First-principles data

- Ga2InBSb3P [Cm]: PET-OMAD-S (machine-learned potential) lowest Γ-point phonon frequency excluding acoustic modes (imaginary reported as negative) 28.04 cm-1
- GaScY2N [P4/mmm]: OFR2 volume per atom 19.4 Å³/atom
- cadmium metatantalate [C2/m]: r2SCAN meta-GGA lowest Γ-point phonon frequency excluding acoustic modes (imaginary reported as negative) 83.77 cm-1, mean high-frequency relative permittivity 4.127, directionally averaged long-wavelength refractive index 2.031
- TaTi5 [P-62m]: HSE06 hybrid DFT (remark: doubtful: the cell is unstable against strain in DFT) bulk modulus B 138 GPa
- Sb2Se2BrCl [Pm]: HSE06+D3 theoretical energy band gap 1.48 eV
- Li2O [Fm-3m], +4.5% uniaxial strain along [001]: r2SCAN meta-GGA elastic strain energy 10.49 meV atom⁻¹, uniaxial tensile stress (negative in compression) 9.282 GPa
- 2H-NbSe2 [P63/mmc], +4.5% biaxial strain in the (0001) plane: rVV10 lowest Γ-point phonon frequency excluding acoustic modes (imaginary reported as negative) 14.93 cm-1
- Ga5PAsSb3 [R3m]: DFT (PBEsol) volume per atom 25.6 Å³/atom
- Zn3BeSe4 [Pm], (010)-plane biaxial strain: +0.8%: r²SCAN0 theoretical direct band gap 3.834 eV
- CdSe [Fm-3m], +2% biaxial strain in the (001) plane: HSE06 hybrid DFT (remark: doubtful) theoretical direct band gap 1.571 eV; vs experiment: unstrained CdSe (P63mc): band gap 1.73 eV (bulk)
- InAg3 [P63/mmc]: DFT-LDA density of states within about 0.2 eV of the Fermi energy 0.309 states/eV per atom
- LiC2N3 [Cmcm]: HSE06+D3 theoretical energy band gap 5.47 eV
- Sr2Se3 [I41md]: PET-OMat-S (machine-learned potential) bulk modulus B 34 GPa
- MnP-type palladium monosilicide [Pnma], -3.6% (100) biaxial strain, out-of-plane dimension fixed: DFT (PBEsol) lowest Γ-point phonon frequency excluding acoustic modes (imaginary reported as negative) 111.3 cm-1
- double perovskite ScBa2SbO6: SCAN volume per atom 13.9 Å³/atom
- Ta2W2Ag [I4/mmm]: HSE06 hybrid DFT enthalpy of formation 0.25 eV per atom